Calculated properties

compound, space group, system, theory, remark, result
cubic lanthanum titanium oxide (La₃Ti₄O₁₂), "Im3̄, No. 204", -, r²SCAN, -, D_calc 5.60 g/cc; energy above the lowest-energy combination of other phases 23 meV/atom; cohesive energy per atom 6.96 eV/atom; total DOS at the Fermi energy 0.23 per eV per atom
Zn4As2Se, I-42d, -, HSE06, -, calculated lowest direct bandgap 1.82 eV; calculated band gap with SOC 1.77 eV
orthorhombic GeS₃Sn₂, "Pnma, No. 62", -, r²SCAN+rVV10, -, D_calc 4.81 g/cc; energy above the lowest-energy combination of other phases 18 meV/atom; cohesive energy per atom 3.78 eV/atom
tetragonal Ta-W-Ni compound Ta₃W₂Ni₄, "I4/mmm, No. 139", -, r²SCAN, -, magnetic moment per atom 0.00 μ_B/atom
triclinic BrO₄₇Ru₁₁Tc, "P1, No. 1", -, optB86b-vdW, -, mean atomic volume 16.3 A^3/atom
rhombohedral LiMgO₆TaTi, "R3, No. 146", elements: metals, r²SCAN, -, E_form of the lowest-energy stoichiometric antisite pair -0.01 eV
triclinic AlF₁₉H₂₀Mg₅O₂₁Zn₁₄(011) surface, "P1, No. 1", -, r²SCAN, perhaps lowered by a distortion, γ_surf 0.73 J/m2
cubic zirconium niobium carbide (Zr₆Nb₂C₇), "P4₃32, No. 212", -, r²SCAN, -, ΔHf -0.92 eV/atom
tetragonal cadmium gallium aluminum selenide (CdGaAlSe₄), "I4̄, No. 82", (211) face, r²SCAN+rVV10, -, γ_surf 0.64 J/m2
tetragonal CoIr₂Ni₂OsPt₄, "P4mm, No. 99", -, r²SCAN, -, ΔHf -0.08 eV/atom
monoclinic P₂₄PbSi₆Sn₅Zn₁₂, "C2, No. 5", -, r²SCANh, -, calculated band gap with SOC 1.71 eV; D_calc 4.16 g/cc; energy above the lowest-energy combination of other phases 23 meV/atom
cubic trizinc tellurate (Zn₃TeO₆), "Ia3̄, No. 206", -, r²SCAN, -, magnetic moment per atom 0.00 μ_B/atom